Simulation summary

cubic Si [Fd-3m, #227], sheared along [11-2] on the (111) plane with hydrostatic pressure held at 8 GPa, remaining stresses relaxed, stress and strain referenced to the hydrostatically compressed crystal
functional: r2SCAN meta-GGA
strain enthalpy ΔH at shear strain γ = 21%: 117.8 meV/atom
strain enthalpy ΔH at shear strain γ = 24.5%: 149.8 meV/atom
strain enthalpy ΔH at shear strain γ = 28%: 182.9 meV/atom
strain enthalpy ΔH at shear strain γ = 31.5%: 216.4 meV/atom
strain enthalpy ΔH at shear strain γ = 35%: 249.4 meV/atom

hexagonal TaN [P-6m2, #187], WC-type, [0001] tension under a constant hydrostatic pressure of 4 GPa, other stress components relaxed, stress and strain relative to the hydrostatic state
functional: r2SCAN meta-GGA
remark: past the first instability in r2SCAN
ΔH at tensile strain ε = 32.5%: 1767.9 meV/atom
ΔH at tensile strain ε = 35%: 1968.1 meV/atom
ΔH at tensile strain ε = 37.5%: 2163.8 meV/atom

tetragonal WSi$_{2}$ [I4/mmm, #139], C11b-type, stress-relaxed [100] tensile test, constant hydrostatic P = 4 GPa, stress and strain referenced to the unstretched crystal at P
functional: r2SCAN meta-GGA
remark: past the first instability in r2SCAN
ΔH at tensile strain ε = 15%: 297.9 meV/atom
ΔH at tensile strain ε = 16.2%: 338.9 meV/atom
ΔH at tensile strain ε = 17.5%: 378.3 meV/atom

cubic Ir [Fm-3m, #225], [111] tensile test at a constant confining pressure of 4 GPa, other stresses relaxed, stress and strain measured from the hydrostatically compressed state
functional: r2SCAN meta-GGA
remark: past the first instability in r2SCAN
ΔH at tensile strain ε = 10%: 232.5 meV/atom
ΔH at tensile strain ε = 12.5%: 336.4 meV/atom
ΔH at tensile strain ε = 15%: 445.9 meV/atom
ΔH at tensile strain ε = 17.5%: 557.3 meV/atom
ΔH at tensile strain ε = 20%: 668.4 meV/atom
ΔH at tensile strain ε = 22.5%: 777.1 meV/atom

cubic Ta [Im-3m, #229], sheared along [-1-11] on the (112) plane with hydrostatic pressure held at 4 GPa, remaining stresses relaxed, stress and strain referenced to the hydrostatically compressed crystal
functional: r2SCAN meta-GGA
remark: past the first instability in r2SCAN
strain enthalpy ΔH at shear strain γ = 17.5%: 83.3 meV/atom
strain enthalpy ΔH at shear strain γ = 19.3%: 96.5 meV/atom
strain enthalpy ΔH at shear strain γ = 21%: 109.4 meV/atom
strain enthalpy ΔH at shear strain γ = 22.8%: 122.2 meV/atom
strain enthalpy ΔH at shear strain γ = 24.5%: 134.5 meV/atom

cubic C [Fd-3m, #227], [100] tensile test at a constant confining pressure of 4 GPa, other stresses relaxed, stress and strain measured from the hydrostatically compressed state
functional: r2SCAN meta-GGA
ΔH at tensile strain ε = 30%: 1346.1 meV/atom

cubic RuAl [Pm-3m, #221], [111] tensile test at a constant confining pressure of 8 GPa, other stresses relaxed, stress and strain measured from the hydrostatically compressed state
functional: r2SCAN meta-GGA
remark: run without spin, though a magnetic state lies lower at the highest stress; past the first instability in r2SCAN
ΔH at tensile strain ε = 15%: 205.7 meV/atom
ΔH at tensile strain ε = 17.5%: 257.6 meV/atom
ΔH at tensile strain ε = 20%: 309.2 meV/atom
ΔH at tensile strain ε = 22.5%: 359.9 meV/atom
ΔH at tensile strain ε = 25%: 409.9 meV/atom
ΔH at tensile strain ε = 27.5%: 459.4 meV/atom

hexagonal Ru [P6$_{3}$/mmc, #194], sheared along [1-100] on the (0001) plane with hydrostatic pressure held at 8 GPa, remaining stresses relaxed, stress and strain referenced to the hydrostatically compressed crystal
functional: r2SCAN meta-GGA
strain enthalpy ΔH at shear strain γ = 1.4%: 1.7 meV/atom
strain enthalpy ΔH at shear strain γ = 3.5%: 10.6 meV/atom
strain enthalpy ΔH at shear strain γ = 7%: 41.5 meV/atom
strain enthalpy ΔH at shear strain γ = 10.5%: 88.3 meV/atom
strain enthalpy ΔH at shear strain γ = 12.2%: 115.2 meV/atom
strain enthalpy ΔH at shear strain γ = 14%: 142.8 meV/atom